Simulation summary

crystal	space group	case	theory	strain energy [meV/atom]	⟨σ_∥⟩ (tension positive) [GPa]
zinc blende HgSe	F-43m, #216	under biaxial strain of +1.2% in the (111) plane	LDA	2.234	1.070